DFT results

PtAl4Ga [P4/mmm] by r²SCAN → V/N 17.6 A^3/atom